* cubic tin telluride (100)/hexagonal molybdenum ditelluride (0001) heterojunction: r²SCAN+rVV10 with HSE06 band edges valence offset (film less substrate) 0.947 eV, conduction offset (film less substrate) -0.00745 eV
* Hf4Pd (space group I4/mmm): r²SCAN strain at the best match to diamond(001) that keeps its symmetry 10.9 %, smallest cell that fits diamond(001) within 2% 51 Å², strain at the best simple match to diamond(001) that keeps its symmetry 10.9 %, strain at the best simple match to diamond(001) 10.9 %
* cubic nickel monoaluminide (110) on orthorhombic chromium tetraboride (100), fit 4: r²SCAN+rVV10 work of separation 3.73 J/m², shortest distance across 1.98 Å, contact potential 0.463 eV
* tetragonal magnesium fluoride (100) on cubic barium stannate (100), fit 2: r²SCAN+rVV10 work of separation 0.820 J/m², shortest distance across 2.09 Å, interface dipole 1.54 eV
* monolayer PtSe2 on NbN(100): r²SCAN+rVV10 unrelaxed work of separation 1.63 J/m², spacing 2.65 Å, work function of the contact 3.20 eV, change of vacuum level on adding the sheet 1.50 eV
* cubic LiZn(111) on hexagonal cobalt(0001): r²SCAN+rVV10 work of separation 2.40 J/m², shortest distance across 2.45 Å, contact potential -2.11 eV
* Ni16MgSr2 (space group R3m), (10-11) face: r²SCAN surface energy 1.49 J/m²
* rhombohedral magnesium titanate (01-12)/orthorhombic OsAs2(010) heterojunction: r²SCAN+rVV10 with HSE06 band edges valence offset (film less substrate) -2.74 eV, conduction offset (film less substrate) 1.27 eV